Measurements on In2S3 (β, I41/amd) find a smallest direct gap of 2.03 eV (300 K, optical). In₂S₃ (space group R3m) was studied in hybrid DFT (HSE06), where its calculated smallest direct band-gap energy E_g,dir equals 2.11 eV.